Computed values

Formula & Method & Remark & Activation barrier from the adsorbed reactant [eV] \\
\hline
reaction Rh(Cp)* → Rh(cyclo[CCHCHCHCH])* + H* on Rh(100) & rev-vdW-DF2 & this method missed its lab check & 0.81 \\